{"compound": "ZnCd2S2Se", "space_group": "Cm", "system": "neutral Zn vacancy (V_Zn) (site 2 of 2), 24-atom supercell", "method": "r2SCAN", "calculated widest gap in the density of states around EF [eV]": 1.641, "calculated HOMO-LUMO gap [eV]": 0.000}
{"compound": "Al2CuHf", "space_group": "P4/mmm", "system": "Zr-for-Hf substitution (Zr_Hf), 1 out of 8", "method": "PET-OMat-S (machine-learned potential)", "energy of substitution [eV]": -0.29}
{"compound": "ZnNiAs", "space_group": "P4/nmm", "system": "neutral interstitial Ni (Ni_i), 24-atom simulation cell, with respect to the elemental phases", "method": "rev-vdW-DF2", "remark": "doubtful: it includes the strain energy of another functional's geometry", "formation energy [eV]": 0.51}
{"compound": "SnPb2SeTe2", "space_group": "P3m1", "method": "PBEsol", "remark": "without LO-TO splitting", "highest optical phonon frequency at Γ [cm-1]": 133}
{"compound": "Cs2Li3I5", "space_group": "C2/m", "system": "Te substituting for I (3-fold site), 10% Te", "method": "EV93", "total spin moment per cell [Bohr magnetons]": 1.003, "maximum atom-resolved spin moment [Bohr magnetons]": 0.446}
{"compound": "GaPdSrBa", "space_group": "R3m", "method": "PBEsol", "elastic constant C44 [GPa]": 1.61}
{"compound": "SnSr2BaO", "space_group": "P4/mmm", "method": "PBEsol", "V/N [A^3/atom]": 28.4}
{"compound": "Ga3NiLa", "space_group": "I4mm", "system": "Ba-for-La substitution (Ba_La), 1 out of 5", "method": "BEEF-vdW", "mean density of states in a window of roughly ±0.4 eV centred on EF [states/eV per atom]": 0.549}